We ran rev-vdW-DF2 on Co(CH2CCH2)(CO)(a) → Co(CH2CCH2)(a) + CO(a) on the cobalt (0001) surface and found that its Co-C distance in the transition state (breaking bond) is 2.96 Å, its magnitude of the transition state's imaginary frequency (rigid slab) is 73 cm-1, its net Bader charge on the adsorbate in the transition state is -0.86 e and its zero-point correction to the forward barrier is -0.02 eV.